DFT results

compound  system  theory  remark  assigned motion's contribution to the vibrational band [%]
amorphous SiO2 slab bearing 4.1 OH per square nanometer of surface  band of the bend of OH bonded to Hf and Si (the higher in wavenumber of 2 such; one mode per cell) at the reacting site before the step (O)2HfCl2* + H2O → (O)2HfCl(OH)* + HCl (earlier: HfCl4 binds at O-H and loses Cl as HCl, then the grafted group loses Cl as HCl to another O-H), 1.5 nm² cell  r²SCAN+rVV10  one small patch, and a learned potential made the glass  73
clean (111) surface of rhodium  band of the rock of NH2 bonded to N and Rh (mixed with the twist of NH2 bonded to N and Rh; bend of NH bonded to N and two Rh; one mode per cell) at the reacting site after the step N2H4 → NHNH2* + H* (N2H4 dissociates at a bond to H), 1.0 nm² cell  r²SCAN+rVV10  the product may have lower forms  53
clean (111) surface of aluminum  band of the torsion of CH3 bonded to N (one mode per cell) at the reacting site after the step SiMe3* → SiMe2* + Me* (earlier: SiMe3(NMe2) dissociates at its bond to NMe2), 1.1 nm² cell  r²SCAN+rVV10  the product may have lower forms  57
Si(100)-(2×1)-H phase with all dimers doubly occupied as H–Si–Si–H  band of the bend of CH bonded to two C and Si (mixed with the C-C stretch of CH bonded to two C; the 2nd highest in wavenumber of 3 such; one mode per cell) at the reacting site after the step Si-H* + CoCp2 → Si-C5H5* + CoH(C5H5), 1.2 nm² cell  r²SCAN+rVV10  the product may have lower forms  38